DFT results

Calculations on MnP4O12 in Pbcn with r²SCAN+U yield a Mn atomic magnetic moment μ(Mn) of 2.57 Bohr magnetons.
With r²SCAN+U+rVV10, we obtain for Cl6 Fe1 Sr1 Tl2 in #14 a cell volume per atom of 27.5 Å³/atom.